First-principles data

orthorhombic Hf2In3NbTi6 (space group Cmmm) by r²SCAN => average distance from Hf to its 8 nearest neighbors 2.905 angstrom
orthorhombic Ga3HfNb2Ni6 (space group Immm) by GGA-PBEsol => average distance from Hf to its 8 nearest neighbors 2.634 angstrom
orthorhombic Al6HfRu3Ti2 (space group Imm2) by GGA-PBEsol => average distance from Hf to its 8 nearest neighbors 2.736 angstrom